Simulation summary

## monoclinic HgLi2SSe3Si in Cm, no. 8
TPSS results
m_e*: 0.20 mₑ

## orthorhombic SSe2TeZn4 in Pmm2, no. 25
r2SCAN+D3(BJ)-ATM results
m_e*: 0.14 mₑ